DFT results

Crystal & Space group & System & Theory & Remark & Result \\
\hline
bare Ru(0001) & - & C atom (in CH3; bonded to 3 H, and to 3 Ru of the surface) of reacted SiMe3(NHSiMe3) (split into C5H16NSi2 (on Ru) and CH3 (on Ru)), coverage 0.99 per nm² & r2SCAN ΔSCF on r2SCAN+rVV10 geometries & its lab check passed, but had no case like this; other products may be lower & Fermi-referenced C 1s XPS binding energy calibrated to a single measured peak 284.54 eV \\
CH$_3$F on the bare TiN(100) surface & - & molecular adsorbate, areal density 0.86 nm⁻² & RPBE & the same calculation in r2SCAN+rVV10 missed its lab check; the program warned about an electronic state & adsorption energy, defined as E(adsorbate/surface) − E(surface) − E(free adsorbate) -0.05 eV \\
interstitial O in non-crystalline In-Zn oxide of metal ratio In:Zn = 1:3 & - & per-site values, averaged & HSE06 (relaxed in HSE06) & a learned potential made the glass; not checked against measurements, and a related check on crystals missed & trap depth E$_c$ − E$_t$ (0/-) 0.14 eV; trap depth E$_c$ − E$_t$ (-/2-) 0.98 eV; trap level E$_t$ − E$_v$ (0/2-) 1.53 eV; trap level E$_t$ − E$_v$ (0/-) 1.97 eV; trap level E$_t$ − E$_v$ (-/2-) 1.12 eV \\
Au grown pseudomorphically on monolayer MoS$_2$ & - & - & r2SCAN+rVV10 & this method missed its lab check on wetting & energy change per atom on transferring metal from its unstrained bulk to monolayer 1 (negative when it wets) 1.20 eV; layer 2 addition energy per atom, relative to the equilibrium bulk metal 0.11 eV; layer 3 addition energy per atom, relative to the equilibrium bulk metal -0.06 eV; excess surface energy of the monolayer-covered substrate over the bare substrate, bulk-metal reference 2.20 J/m^2; adsorption energy per atom of the first monolayer, free-atom reference (positive = exothermic) 2.62 eV \\
OH-terminated α-cristobalite SiO$_2$(101) bearing 4.9 single Si–OH groups per square nanometer & - & O atom (in C4H9Cl2HfO; bonded to C and Hf; accepting an H bond from O) of the adsorbed product of the step O-HfCl3* + tBuOH → O-HfCl2(OtBu)* + HCl (earlier: HfCl4 binds at O-H and loses Cl as HCl), surface coverage 0.61 nm⁻² & HSE06 ΔSCF on r2SCAN+rVV10 geometries & its lab check passed, but had no case like this; the product may have lower forms & BE(O 1s) relative to E$_{vac}$ of the surface prior to adsorption (single-line experimental calibration) 536.90 eV; oxygen 1s core-electron binding energy shift (ΔCEBE) from the same level in the substrate -1.05 eV \\
InGaZnO4 & P2/m & Li on Zn's site next to Zn on Ga's site, with its cations ordered, in its lowest form at each charge & DD-r2SCAN & the supercell may bias an open shell's anisotropy; not checked against measurements & sensitivity of the defect formation energy to biaxial tensile strain in the (001) plane, charge state -1, electron chemical potential at the VBM -39 meV/%; strain sensitivity of the charged-state formation energy at the VBM, q = -1, uniaxial tensile stress along [100], signed per unit tensile strain -5 meV/% \\
gaseous Ge(vinyl) & - & name: vinylgermanium & ωB97M-V without VV10//ωB97X-D3(BJ) & not checked against measurements & α$_{iso}$ (static, electronic) 10.4 Å3 \\
the gas-phase dissociation IrCl2Br2⁻ → IrCl2Br⁻ + Br & - & - & ωB97M-V//ωB97X-D3(BJ) & not checked against measurements; a ground state's spin is unsure & dissociation energy D_0 2.73 eV \\
Si$_2$V & P6$_2$22 & (11$\bar{2}$2)-oriented surface, outer planes as cut: VSi2/VSi2/VSi/Si at depths of 0.0/0.3/0.6/0.7 Å & r2SCAN+rVV10//rev-vdW-DF2 & not checked against measurements & γ$_{surf}$ 2.53 J/m^2 \\
the aqueous cleavage of the In-As bond of In(OH)2(H2O)-AsH2 (a cluster model of InAs) by HCl & - & 3 further explicit waters, etchant at 1 mol/L, its parts already together, a path on which the metal first binds the new group & ωB97M-V/SMD//B3LYP-D4 & this method missed its lab check; includes the metal's uptake of water; the metal may hold too few waters & electronic energy of the product complex relative to the isolated reactants -67.3 kJ/mol \\
isolated neutral He–Mg atom pair & - & lowest state found, referenced to the free atoms & scalar-relativistic r2SCAN & not checked against measurements & interatomic potential at 2 Å 0.719 eV; interatomic potential at 2.2 Å 0.498 eV; interatomic potential at 2.4 Å 0.341 eV; interatomic potential at 2.6 Å 0.230 eV; interatomic potential at 2.8 Å 0.152 eV; interatomic potential at 3 Å 0.100 eV \\
H interstitial in amorphous In-Ga-Zn-O (In:Ga:Zn = 2:1:1) & - & 171-atom cell, configuration 6 & DD-PBE0 & a learned potential made the glass; not checked against measurements & (+1/-1) transition level below the conduction band minimum (most stable site for each charge state, hydride only for charge -1) -0.77 eV; defect level +1/-1 below E$_C$ (positive = below the CBM), with each charge state at its minimum-energy site -0.66 eV \\
wurtzite-type AlN with lanthanum substituted on 8.33% of the cation sites & - & (0001) film, +2% biaxial strain, one Al$_{44}$La$_4$N$_{48}$ SQS, single-domain & DFT (LDA) & not checked against measurements & stress-form piezoelectric constant (e33) 2.13 C/m2; stress-form piezoelectric constant (e31) -0.57 C/m2; stress-form piezoelectric constant (e15) -0.35 C/m2; e31,f -1.41 C/m2 \\
SiCl$_2$/Ti$_5$Si$_3$(0001) with mixed Si/Ti termination & - & - & r2SCAN+rVV10//rev-vdW-DF2 & the same calculation in rev-vdW-DF2 missed its lab check; run without spin, with rev-vdW-DF2's change with spin added; the program warned about an electronic state; some starts fell apart, so it may be short-lived & energy of adsorption (negative = exothermic) -3.90 eV; energy of formation from HCl(g), SiH$_4$(g) and H$_2$(g) -3.82 eV \\
one CO molecule on free-standing graphene with a six-atom hole (one ring) whose 6 rim atoms are replaced by N & - & - & transition-state theory on rev-vdW-DF2 on r2SCAN+rVV10 geometries & not checked against measurements; rough, by a factor of ten or more; no tunnelling & log10(k/s⁻¹) for crossing the permeation barrier, per pore, from the gas at 1 bar and 25 °C -0.2; log10(k/s⁻¹) for crossing the permeation barrier, per pore, from the gas at 1 bar and 400 °C 3.0 \\
CHNH* dissociation into CH* and NH* on Rh(111) & - & - & rev-vdW-DF2 & - & C-N separation at the saddle point for the dissociating bond 1.77 angstrom; magnitude of the TS imaginary frequency with the slab atoms held fixed 437 cm^-1; net charge on the adsorbate at the saddle point (Bader partitioning) -0.59 e; ΔZPE‡ (forward) -0.08 eV \\